formula  method  remark  defect segregation energy with respect to bulk NiSi (negative = bound) [eV]
diffusion of the pair of substitutional Mg and a vacancy on Ni sites along the (011) twin boundary in MnP-type NiSi  r²SCAN  not checked against measurements  -0.94